{"formula": "monoclinic InGaO3", "sg": "C2/m", "case": "pressurized to 16 GPa", "xc": "r2SCAN", "calculated band gap [eV]": 2.52, "measured": "InGaO3 (β-Ga2O3 type, C2/m) at ambient pressure: band gap 3.3 eV (approximate)"}